With r2SCAN+rVV10, we obtain for amorphous Zr69Si25Hf6 oxide (remark: a learned potential made the glass) a density of 5.057 g/cm3, an E-modulus of 122.597 GPa, an average cation coordination of 5.875, an average bond length d_avg of 2.047 Å and a per-atom formation energy of -3.473 eV atom⁻¹. With HSE, we obtain for a-Al0.41Si0.41Ta0.18O0.98N0.6 (remark: a learned potential made the glass) a theoretical electronic gap counting tail states of 3.823 eV. With r²SCAN, we obtain for a N_i center in amorphous O0.5714In0.1429Ga0.1429Zn0.1429 (mean over sites, Fermi level at the valence band's top, against N2 molecules) (remark: the same calculation in HSE06 failed its lab check; a learned potential made the glass) a defect formation energy E_f in the +1 charge state of 2.05 eV, a defect formation energy E_f in the 0 charge state of 3.08 eV, a defect formation energy E_f in the -1 charge state of 4.56 eV, a defect formation energy E_f in the -2 charge state of 7.14 eV and a defect formation energy E_f in the -3 charge state of 9.08 eV. With r2SCAN+rVV10, we obtain for a-(Al2O3)0.584(Ta2O5)0.186(HfO2)0.23 (remark: a learned potential made the glass) a harmonic phonon specific heat at 100 K of 0.147 J g⁻¹ K⁻¹, a harmonic phonon specific heat at 150 K of 0.242 J g⁻¹ K⁻¹, a harmonic phonon specific heat at 200 K of 0.323 J g⁻¹ K⁻¹, a harmonic phonon specific heat at 250 K of 0.388 J g⁻¹ K⁻¹, a harmonic phonon specific heat at 300 K of 0.439 J g⁻¹ K⁻¹ and a harmonic phonon specific heat at 400 K of 0.507 J g⁻¹ K⁻¹. With r2SCAN+rVV10, we obtain for a-Ge20Sb7Te23S50 (at.%) (remark: a learned potential made the glass; this method failed its lab check; its conductivities tend to be low) an Allen–Feldman thermal conductivity κAF at 300 K of 0.154 W m⁻¹ K⁻¹ and a thermal diffusivity (300 K) of 0.123 mm²/s. Calculations on a-(Al2O3)0.869(HfO2)0.131 with r2SCAN+rVV10 (remark: a learned potential made the glass; this method failed its lab check; its conductivities tend to be low) yield an Allen–Feldman κ at 600 K of 1.70 W m⁻¹ K⁻¹. Calculations on amorphous Si28Sb14Ge12Se46 with r²SCAN (remark: a learned potential made the glass) yield an ε(0) of 11.021. With r2SCAN+rVV10, we obtain for a-C10Si90 (ρ = 2.368 g/cm³) (remark: a learned potential made the glass) a harmonic phonon specific heat at 500 K of 0.851 J g⁻¹ K⁻¹ and a harmonic phonon specific heat at 600 K of 0.877 J g⁻¹ K⁻¹. Calculations on a-Si0.73Al0.2B0.07O0.49N0.91 with r²SCAN (remark: a learned potential made the glass) yield an ε(0) of 7.868. Calculations on amorphous Fe67Co18Nb8B7 with r²SCAN (remark: a learned potential made the glass; some cells are partly ordered) yield a harmonic phonon specific heat at 500 K of 0.427 J g⁻¹ K⁻¹ and a harmonic phonon specific heat at 600 K of 0.432 J g⁻¹ K⁻¹. With r2SCAN with HSE06's shift, we obtain for amorphous Ge9Se81S10 (remark: a learned potential made the glass) an index of refraction at 1550 nm of 2.553. With r²SCAN, we obtain for a-Hf0.5Al0.25La0.25O1.48N0.18 (remark: a learned potential made the glass) an ε(0) of 20.474. Calculations on a-Si0.69Zr0.24B0.07O1.2N0.51 with r2SCAN+rVV10 (remark: a learned potential made the glass) yield a harmonic phonon specific heat at 500 K of 0.790 J g⁻¹ K⁻¹ and a harmonic phonon specific heat at 600 K of 0.840 J g⁻¹ K⁻¹. Calculations on Zr_Sc in a-O60Sc40 (mean of the sampled sites, εF = ε_VBM, elemental reference states ω-Zr and hcp Sc) with r²SCAN (remark: the same calculation in HSE06 failed its lab check; a learned potential made the glass) yield a defect formation energy E_f in the +1 charge state of -2.33 eV, a defect formation energy E_f in the 0 charge state of 1.56 eV and a defect formation energy E_f in the -1 charge state of 5.65 eV. With r2SCAN+rVV10, we obtain for amorphous Ti62Nb24Lu14 oxide (remark: a learned potential made the glass; this method failed its lab check; its conductivities tend to be low) an Allen–Feldman κ at 600 K of 1.11 W m⁻¹ K⁻¹. With r2SCAN+rVV10, we obtain for a-(SiO2)0.69(MgO)0.31 (remark: a learned potential made the glass; this method failed its lab check; its conductivities tend to be low) an Allen–Feldman κ at 600 K of 1.14 W m⁻¹ K⁻¹.